Calculated properties

Task: estimate the HSE06+D3(BJ) result for C18H10O2 [#14].
Answer: ΔH_f -0.08 eV per atom

Task: estimate the rVV10 result for C7H3F2N [#11].
Answer: ΔH_f -0.30 eV per atom

Task: estimate the r²SCAN result for intermetallic NbCu2Al [#123].
Answer: ΔH_f -0.14 eV per atom

Task: estimate the vdW-DF-C09 result for SrPt2Zn3 [Cmcm] (remark: doubtful: it includes the strain energy of another functional's geometry).
Answer: ΔH_f -0.59 eV per atom

Task: estimate the GGA-PBEsol result for intermetallic BaRhRuSn2 [#129].
Answer: ΔH_f -0.36 eV per atom

Task: estimate the r²SCAN result for sodium copper lanthanum arsenide (NaCu2LaAs2) [#164].
Answer: ΔH_f -0.81 eV per atom

Task: estimate the LDA result for ScPt2Zn [Fm-3m].
Answer: ΔH_f -0.92 eV per atom

Task: estimate the GGA-PBEsol result for iron nickel germanide (FeNi6Ge) [#123].
Answer: ΔH_f -0.19 eV per atom

Task: estimate the SevenNet-0 (machine-learned potential) result for ZrSiC2 [R3m].
Answer: ΔH_f -0.11 eV per atom

Task: estimate the HSE result for ordered Mg0.5Cd0.5S0.75Se0.25 [#160] (remark: doubtful: it includes the strain energy of another functional's geometry).
Answer: ΔH_f -1.11 eV per atom

Q: What does GGA-PBEsol give for intermetallic FeCo2Rh [#119]?
A: The ΔH_f is 0.06 eV per atom.

Task: estimate the MACE-MPA-0 (machine-learned potential) result for intermetallic ScRh4Al3 [#166].
Answer: ΔH_f -1.10 eV per atom